First-principles data

1. monoclinic zirconium oxide, Cl substitutional on O next to an O vacancy defect, charge 0, spin 1/2, on the O site with 3 Zr at a mean 2.09 Å and the O site with 3 Zr at a mean 2.09 Å, about C1 symmetry, nucleus: Zr with 7 O at 2.06 to 2.25 Å, 3.36 Å from the atom with the most spin: PBEsol on HSE06 geometries (remark: hardly checked against measurements for such a metal; much of the isotropic part may be the PAW potential's error; the isotropic part is numerically unsure by about 3 MHz; the orbital term is left out, and may be large; the isotropic part lacks core polarization) isotropic ⁹¹Zr hyperfine coupling a -3.78 MHz